DFT results

Within LDA, In1 Mg1 N2 Ti4 (P-6m2, No. 187) (remark: doubtful: it includes the strain energy of another functional's geometry) is found to have a ΔEf of -1.4 eV per atom. Within WC, Ba1 P2 Sb1 (C2/m, No. 12) (remark: doubtful: it includes the strain energy of another functional's geometry) is found to have a ΔEf of -0.6 eV per atom. Within BEEF-vdW, Cu1 La1 Ni3 Sc1 (P3m1, No. 156) is found to have a ΔEf of -0.3 eV per atom. Nb1 Ni1 P1 Zr1 (P21/m, No. 11) was studied in LDA (remark: doubtful: it includes the strain energy of another functional's geometry), where its ΔEf equals -0.9 eV per atom. Within r2SCAN, Pb3 Pd8 Sn1 (Pm, No. 6) (remark: doubtful: it includes the strain energy of another functional's geometry) is found to have a ΔEf of -0.3 eV per atom. Within r2SCAN+SOC, Ga1 Ir1 Zn1 (P-62m, No. 189) (remark: doubtful: it includes the strain energy of another functional's geometry) is found to have a ΔEf of -0.3 eV per atom. Within PBEsol, Hf5 O2 Zr1 (C2, No. 5) is found to have a ΔEf of -1.5 eV per atom. Within MACE-MPA-0 (machine-learned potential), C6 Ta5 W1 (C2/m, No. 12) is found to have a ΔEf of -0.5 eV per atom. Sb3AsAg4Se8 (R-3m) was studied in r2SCAN, where its ΔEf equals -0.2 eV per atom. Within r2SCAN, K1 O1 Rb1 S2 Sn2 (C2/m, No. 12) is found to have a ΔEf of -1.1 eV per atom. Ga1 Ru4 Sc5 (P4/mmm, No. 123) was studied in MACE-MPA-0 (machine-learned potential), where its ΔEf equals -0.6 eV per atom. Within MACE-MPA-0 (machine-learned potential), In2 La1 Ni4 Pr1 (C2/m, No. 12) is found to have a ΔEf of -0.4 eV per atom.